First-principles data

Q: What does DFT (PBEsol) give for the (010) PdNiGeSi surface (Pmc2₁) (thickness t = 5.9 Å)?
A: The mean distance to the closest neighbouring atom is 2.338 Å, the film thickness measured between the outermost atomic centers is 4.744 Å and the minimum distance between any two atoms is 2.296 Å.

Task: estimate the DFT (PBEsol) result for the (010) HfTiNbN₃ surface (Imm2) (thickness t = 4.4 Å).
Answer: mean distance to the closest neighbouring atom 2.135 Å, film thickness measured between the outermost atomic centers 2.579 Å and minimum distance between any two atoms 2.102 Å

Q: What does DFT (PBEsol) give for the (010) Na₂AgIn₃S₆ surface (C2/m) (thickness t = 17.0 Å)?
A: The mean distance to the closest neighbouring atom is 2.568 Å, the film thickness measured between the outermost atomic centers is 15.79 Å and the minimum distance between any two atoms is 2.341 Å.

Q: What does DFT (PBEsol) give for the (11-20) ordered Sc₀.₅Al₀.₅N surface (R-3m) (thickness t = 4.5 Å)?
A: The mean distance to the closest neighbouring atom is 2.014 Å, the film thickness measured between the outermost atomic centers is 3.114 Å and the minimum distance between any two atoms is 1.933 Å.

Q: What does r2SCAN meta-GGA give for the (100) CoPdNiSi₆ surface (Imm2) (thickness t = 5.7 Å)?
A: The mean distance to the closest neighbouring atom is 2.314 Å, the film thickness measured between the outermost atomic centers is 3.933 Å and the minimum distance between any two atoms is 2.268 Å.

Q: What does DFT (PBE) give for the (10-10) surface plane of ruthenium (Ru) (thickness t = 9.4 Å)?
A: The mean distance to the closest neighbouring atom is 2.619 Å, the film thickness measured between the outermost atomic centers is 7.604 Å and the minimum distance between any two atoms is 2.598 Å.

Task: estimate the PBE+D3(BJ) result for an isolated sheet of ordered Sb₂Se₁.₅Te₁.₅ (Pm) (1L).
Answer: mean distance to the closest neighbouring atom 2.873 Å, z_max − z_min of the atomic positions 7.367 Å, lattice constant a 4.120 Å and b 7.135 Å

Task: estimate the DFT (PBEsol) result for the (010) Pt₃Ge surface (C2/m) (thickness t = 3.9 Å).
Answer: mean distance to the closest neighbouring atom 2.398 Å, film thickness measured between the outermost atomic centers 3.180 Å and minimum distance between any two atoms 2.335 Å

Task: estimate the DFT (PBEsol) result for the (100) surface plane of aluminum thiophosphate (AlPS₄) (I-4) (thickness t = 8.3 Å).
Answer: mean distance to the closest neighbouring atom 2.081 Å, film thickness measured between the outermost atomic centers 8.113 Å and minimum distance between any two atoms 1.915 Å

Q: What does DFT (PBEsol) give for the (010) surface of Nb2AsP (Imm2) (3.4 Å film)?
A: The mean distance to the closest neighbouring atom is 2.430 Å, the film thickness measured between the outermost atomic centers is 4.782 Å and the minimum distance between any two atoms is 2.394 Å.

Task: estimate the DFT (PBEsol) result for the (0001) 4H-silver surface (thickness t = 16.3 Å).
Answer: mean distance to the closest neighbouring atom 2.856 Å, film thickness measured between the outermost atomic centers 13.97 Å and minimum distance between any two atoms 2.855 Å

Task: estimate the DFT (PBEsol) result for the (010) ordered Hf₀.₄Zr₀.₂Ti₀.₄N surface (Imm2) (thickness t = 8.8 Å).
Answer: mean distance to the closest neighbouring atom 2.123 Å, film thickness measured between the outermost atomic centers 6.823 Å and minimum distance between any two atoms 2.025 Å

Task: estimate the DFT (PBEsol) result for the (11-20) ordered GaAs₀.₅Sb₀.₅ surface (R3m) (thickness t = 8.3 Å).
Answer: mean distance to the closest neighbouring atom 2.511 Å, film thickness measured between the outermost atomic centers 7.189 Å and minimum distance between any two atoms 2.425 Å

Task: estimate the DFT (PBEsol) result for the (010) ordered In₀.₂₅Ga₀.₇₅N surface (Cm) (thickness t = 6.5 Å).
Answer: mean distance to the closest neighbouring atom 1.909 Å, film thickness measured between the outermost atomic centers 5.172 Å and minimum distance between any two atoms 1.841 Å

Q: What does DFT (PBEsol) give for the (100) surface of Ti2GaSeS2 (C2) (14.1 Å film)?
A: The mean distance to the closest neighbouring atom is 2.443 Å, the film thickness measured between the outermost atomic centers is 13.50 Å and the minimum distance between any two atoms is 2.309 Å.

Task: estimate the r2SCAN meta-GGA result for the (110) zinc-blende cadmium oxide surface (thickness t = 9.0 Å).
Answer: mean distance to the closest neighbouring atom 2.153 Å, film thickness measured between the outermost atomic centers 7.221 Å and minimum distance between any two atoms 2.088 Å